compound & space group & functional & result & experimental value \\
\hline
3R-MoS$_2$ & R3m & rev-vdW-DF2 & lattice constant a 3.174 Å; lattice constant c 18.45 Å; density 4.956 g/cm³; mean distance to the nearest neighbour 2.412 Å; shortest distance from S to its first shell of neighbours 2.412 Å; longest distance from S to its first shell of neighbours 2.413 Å & a = 3.16, c = 18.33 Å (3R), density 5.0098 g/cm³ (3R, single crystal) \\
NbRuIrCo & Pmmm & SevenNet-l3i5 (machine-learned potential) & bulk modulus 263 GPa & - \\